C (Fd-3m), Be on C's site next to a vacancy of C, charge -2, spin 1, about C3v symmetry, nucleus: C with 4 C at 1.54 Å, 2.46 Å from the atom with the most spin, mean of 6 alike / DFT-HSE06 / ¹³C hyperfine A-tensor eigenvalue closest to zero: 10.5 MHz / middle principal component of the carbon-13 HFC tensor (ordered by magnitude): 10.6 MHz / largest-magnitude principal value of the ¹³C hyperfine tensor: 15.9 MHz / core-polarization correction to the ¹³C Fermi-contact hyperfine coupling: -1.65 MHz
Hf0.5Zr0.5O2 with the antipolar Pbca structure, epitaxial constraint: polar phase (101), biaxial strain +1%, orientation of lowest energy for this phase, 1 SQS, Hf16Zr16O64 / DFT-PBEsol (remark: not checked against measurements) / shortest cell edge in the pseudocubic setting: 5.028 angstrom / median of the three pseudocubic lattice parameters: 5.085 angstrom / longest cell edge in the pseudocubic setting: 5.254 angstrom
amorphous form of ZrF4, reaction Zr* + 4 F* + 2 CH3OH(g) → Zr vacancy + ZrF2(OCH3)2(g) + 2 HF(g) at a top Zr atom (originally bonded to 6 F), lateral cell area of 1.39 nm² / rev-vdW-DF2//r2SCAN+rVV10 (remark: r2SCAN+rVV10 missed its lab check on which materials etch; one site of one small amorphous model) / total reaction energy per atom removed: 3.16 eV
magnesium zinc selenide (MgZnSe2) (P-4m2, tetragonal), B_i, alloy with ordered site occupancies / r2SCAN+rVV10 / Q_Bader(B), q = +3: 0.75 e / Q_Bader(B), q = +1: 0.49 e / Q_Bader(B), q = 0: 0.22 e / Q_Bader(B), q = -1: 0.07 e
diamond cubic Si, C_i, N↑ − N↓ equivalent to 1 μB at q = +1 and 0 μB at q = 0 / DFT-HSE06 / (0/+) defect level above the top of the valence band: 0.32 eV / (0/+) defect level below the bottom of the conduction band: 0.82 eV; vs experiment: Si (Fd-3m): defect level above the valence band = 0.27 eV (for C, interstitial C, donor), defect level below the conduction band = 0.9 eV (for C, donor (+/0), interstitial)
first intermediate in the aqueous cleavage of the Si-O bond of Si(OH)3-OB(OH)3⁻ (a cluster model of borosilicate glass) by HF with HCl, 3 further explicit waters, etchant at 1 mol/L, its parts already together, associative path; at this point: adduct / ωB97M-V/SMD//B3LYP-D4 / Si-O Wiberg bond order (bond to the leaving group): 0.69 / IAO net charge q(Si) of the central atom: 1.91 e / IAO charge on the leaving O: -0.90 e / WBI of the newly formed Si–F bond: 0.48
gaseous Zr(NCO)(NMe2)3, name: tris(dimethylamido)(isocyanato)zirconium / ωB97M-V//ωB97X-D3(BJ) / ΔE for cation relaxation from the neutral equilibrium structure: -0.83 eV
gas-phase dissociative ionization e⁻ + NbCl5(NMe3) → NbCl5⁺ + NMe3 + 2 e⁻ / PBE0-D3(BJ)//ωB97X-D3(BJ) (remark: not checked against measurements) / 0 K thermochemical limit for the reaction: 10.93 eV